Crystal; Symmetry; Functional; Result
Mn6Pt9Ga4; P4/mmm; r2SCAN; "calculated density 13.62 g/cc; atomization energy per atom 4.99 eV/atom; DOS at the Fermi level 0.227 per eV per atom"
Th3P4-type Th3As4; -; r²SCAN+U; E_f -1.55 eV/atom